Formula	Case	Theory	Remark	Result
α-cristobalite SiO2(101) with 4.9 single silanols per nm²	reaction O-MoCl4* + H2 → O-MoHCl3* + HCl (co-reactant's ligand exchange; following O-H* + MoCl5 → O-MoCl4* + HCl; the grafted Mo is bonded to one O of the surface), 1.63 nm² cell	RPBE//r²SCAN+rVV10	r2SCAN+rVV10 missed its lab check on barriers	activation barrier from the adsorbed state 1.14 eV; apparent barrier referenced to separated reactants 1.17 eV; activation energy of the reverse reaction starting from the adsorbed products 0.28 eV; maximum uphill energy along the full pathway through desorption, from any state to any later one 1.17 eV
H-passivated Si(001)-(2×1)	reaction H* + H* → H2(g) (recombinative desorption; both atoms leave one Ge atom) with both atoms from the first of two neighbouring top atoms that aren't dimerised (GeH-H and GeH-H), 2.36 nm² cell	ωB97M-V//r²SCAN+rVV10	r2SCAN+rVV10 missed its lab check on barriers	barrier height 1.80 eV; activation energy of the reverse reaction starting from the adsorbed products 0.52 eV
clean Si(001)-2x1	reaction PH3(g) → PH2* + H* (dissociative adsorption; PH2 goes to the Si atom and H to the Ge atom) at the two atoms of one dimer (bare Si and bare Ge), 2.36 nm² cell	RPBE//r²SCAN+rVV10	r2SCAN+rVV10 missed its lab check on barriers	activation barrier from the adsorbed state 0.87 eV; apparent barrier referenced to separated reactants 0.12 eV; reverse barrier 1.36 eV
amorphous Si3N4 with 4.3 NH2 and 4.3 NH per nm²	reaction RuO4 → RuO4* (in which the surface's Si-N bond parts), 1.16 nm² cell	r²SCAN+rVV10	this method missed its lab check on barriers; an electron probably moves on adsorption; an unconfirmed saddle; its edge-sharing tetrahedra may be unusually reactive; its electronic state is in doubt; one patch of a glass that a learned potential made; the slab has a lower form	E_a from the adsorbed state 1.43 eV